Crystal; Space group; Case; Method; Remark; Result
NO adsorbed on the clean W(110) surface; -; coverage 0.88 per nm², reacted: split into N (on W) and O (on W), 1 N-O bond opened; r2SCAN+rVV10; "this method missed its lab check; other products may be lower"; reactive adsorption energy from the gas (negative if exothermic) -7.71 eV
zinc selenide; F-43m; coherent (111) twin boundary, a rotation twin, under 3% tensile strain along the plane's normal, counting the work against that constant stress, repeated every 34 Å; HSE06 on r2SCAN geometries; not checked against measurements; computed band gap without the fault 2.215 eV
I atom loss from gaseous SiHFClI to form SiHFCl; -; -; B2GP-PLYP-D3(BJ)//ωB97X-D3(BJ); not checked against measurements; bond dissociation energy at 0 K 3.22 eV
AlEt3 adsorbed on 4H-SiC(0001), with one OH on each top Si atom; -; coverage 1.02 per nm², intact; RPBE-D3//r2SCAN+rVV10; "not checked against measurements; an idealized termination; counts from the monomer, though the vapour can be largely dimers"; adsorption energy (negative if bound) -0.69 eV
reaction of adsorbed H2 with adsorbed F to form adsorbed HF and adsorbed H on molybdenum (111); -; -; RPBE//rev-vdW-DF2; only an estimate, as no saddle converged; activation barrier from the separately adsorbed reactants 0.67 eV
amorphous Si3N4, surface groups: 4.3 NH2/nm² + 4.3 NH/nm²; -; "reaction [C2H4S2]H* + MoO2Cl2 → [C2H4S2]MoO2Cl* + HCl at a full inhibitor layer of 1,2-ethanedithiol (bound by ethanedithiol + NH2* → C2H5S2* + NH3; 3.4 per nm²), less one molecule per cell,, 1.16 nm² cell, gas at 10 Pa"; transition-state theory on optB88-vdW//r2SCAN+rVV10; "not checked against measurements; its edge-sharing tetrahedra may be unusually reactive; one patch of a glass that a learned potential made; the reference layer relaxed to a lower form; the slab has a lower form; with estimated vibrations"; "Arrhenius activation energy of the reaction from the adsorbed state (400 °C) 1.00 eV; log10 of the rate constant of the reaction from the adsorbed state in s⁻¹ (400 °C) 6.9; log10 of the reverse rate constant in s⁻¹ (400 °C) 10.5; log10 of the reaction probability per collision (400 °C) -5.4"
reaction chain-C6* → CCCC* + C2* on Si-terminated tetragonal MoSi2(112); -; chain-C6: a chain of bare carbon atoms; rev-vdW-DF2; not checked against measurements; reaction energy (each species adsorbed separately) 1.23 eV
tantalum phosphide; I41md; freestanding (100) thin film (t = 0.5 nm), 3 atomic layers; RPBE on rescaled r2SCAN geometries; -; "largest atomic magnetic moment 0.27 μB; lowest atomic magnetic moment (negative if opposed to the largest) -0.02 μB; net sum of the atomic magnetic moments (per 12-atom cell) 0.54 μB"
H2O2 on a Si0.5Ge0.5(100) slab with Si-bound OH and Ge-bound H on each dimer, on alternating sides of the row; -; coverage 0.82 per nm², intact; r2SCAN+rVV10; "one random arrangement of the alloy; at best metastable, as a reacted form is lower in r2SCAN+rVV10"; "net Bader charge on the adsorbate -0.04 e; vacuum level shift on adsorption 0.41 eV"
hcp Ru (40-41)[1-210] symmetric tilt grain boundary; -; -; GGA-PBEsol; not checked against measurements; work of separation 5.24 J/m²
single gas-phase pair of neutral Mg and Te atoms; -; lowest electronic state found; scalar-relativistic r2SCAN; the basis may hold a barely bound electron too tightly; energy of the next electron configuration found above the lowest (0.4 Å apart) 0.37 eV
aqueous cleavage of the Si-N bond of Si(OH)3-N(SiH3)2 (a cluster model of silicon nitride) by NH2OH (by its O); -; 3 further explicit waters, etchant at 1 mol/L, associative path; ωB97M-V/SMD//B3LYP-D4; this method missed its lab check; electronic energy of the product complex relative to the separated reactants -55.2 kJ/mol